Computed values

1. Sc₂Si₃ (P1̄): r2SCAN (remark: another defect is cheaper) ΔE for the lowest-energy site swap of two unlike atoms 2.40 eV
2. L12 FePd3 (Pm-3m): r2SCAN ΔE for the lowest-energy site swap of two unlike atoms 0.27 eV
3. Y2Ir2Cu (Immm): r2SCAN ΔE for the lowest-energy site swap of two unlike atoms 0.48 eV
4. Sc₂GeSe (R3̄m): r²SCAN+rVV10 (remark: another defect is cheaper) ΔE for the lowest-energy site swap of two unlike atoms 7.02 eV
5. BeGeN₂ (Pna2₁): r2SCAN ΔE for the lowest-energy site swap of two unlike atoms 1.68 eV
6. Mn3Fe3Ga2 (Pmmm): r2SCAN ΔE for the lowest-energy site swap of two unlike atoms 0.02 eV
7. Ca₃Bi₂Te₆ (R3̄m): r2SCAN ΔE for the lowest-energy site swap of two unlike atoms 0.35 eV
8. CsCl-type ScCo: r2SCAN ΔE for the lowest-energy site swap of two unlike atoms 3.01 eV